crystal  symmetry  system  functional  remark  result
SiC  F-43m, no. 216  O_C at the perfect screw dislocation, Burgers vector 1/2⟨110⟩, line along ⟨110⟩, core structure: glide set, reconstructed with a double period, one defect per 12.3 Å of line  r2SCAN meta-GGA  this method missed its lab check in Si  dislocation binding energy of the defect with charge +2, positive if attractive 2.02 eV; dislocation binding energy of the defect with charge +1, positive if attractive 2.76 eV; dislocation binding energy of the defect with charge 0, positive if attractive 3.23 eV
Si  Fd-3m, no. 227  Cr_Si at the perfect screw dislocation, Burgers vector 1/2⟨110⟩, line along ⟨110⟩, core structure: glide set, reconstructed with a double period, one defect per 15.4 Å of line  dielectric-dependent r2SCAN hybrid on r2SCAN geometries  the same calculation in r2SCAN missed its lab check  segregation energy from the bulk (charge state 0) to the dislocation core (charge state -1), Fermi level at mid-gap, sign chosen so that positive means attraction 1.11 eV